* CsLiSnS3 (P-1): r²SCAN+rVV10 bulk modulus B$_{0}$ 17 GPa
* In$_{5}$Ga$_{3}$N$_{8}$ (P$\bar{4}$): r2SCAN density ρ 6.70 g/cm3, energy relative to competing phases 39 meV atom⁻¹, cohesive energy per atom 3.94 eV atom⁻¹
* YZrRe$_{2}$Os$_{2}$ (Cmc2$_{1}$), (130) surface: r2SCAN E$_{vac}$ − E$_{F}$ 4.02 eV
* Ba$_{2}$LuHO$_{3}$ (P4/nmm): r²SCAN+rVV10 calculated energy band gap 3.51 eV
* Ba3ScBi3 (Cmce), interstitial H: r²SCAN+rVV10, against HSE06's band edges deepest defect transition level, from the nearer of the VBM and CBM 0.34 eV, position of the defect's donor level below E$_{CBM}$ 0.90 eV, acceptor level above the VBM 0.34 eV, formation energy of H_i⁺ at the VBM 0.87 eV
* Sn$_{6}$SiO$_{8}$ (F$\bar{4}$3m): r2SCAN bulk modulus B$_{0}$ 42 GPa
* YRhO$_{3}$ (Pnma), (012) surface: r2SCAN γ$_{surf}$ 2.11 J/m²
* Nd$_{3}$Ni$_{3}$Sb$_{4}$ (I$\bar{4}$3d): r2SCAN density ρ 8.14 g/cm3, energy relative to competing phases 42 meV atom⁻¹, density of states at the Fermi energy 0.71 per eV per atom
* Ag$_{2}$HgSI$_{2}$ (Cmc2$_{1}$): r²SCAN+rVV10 bulk modulus B$_{0}$ 30 GPa
* Sr4Y6Si6O25 (P-6), (0001) surface: r2SCAN (remark: may be polar) γ$_{surf}$ 1.30 J/m²
* MgSnO$_{2}$(OH)$_{2}$ (C2/m), scheme: MBD-FI, parts: layers: HSE06+MBD-FI (on r²SCAN+rVV10's structures) interlayer binding energy (HSE06+MBD-FI) 63.8 meV/Å^2
* CaHf$_{3}$N$_{4}$ (Pmmm): r²SCAN+rVV10 V/N 12.0 A^3/atom
* Mn$_{5}$Si (C2/m): r2SCAN E$_{f}$ -0.13 eV atom⁻¹
* Bi$_{4}$MgS$_{7}$ (C2/m), neutral bismuth vacancy (VBi), Bi-rich chemical potentials: r²SCAN+rVV10 formation energy 2.89 eV
* SnTcSb$_{10}$As$_{12}$Te$_{36}$ (Pm): r²SCAN+rVV10 bulk modulus B$_{0}$ 26 GPa
* KNaSi$_{2}$O$_{5}$ (P$\bar{1}$): HSE06 calculated smallest direct gap 6.25 eV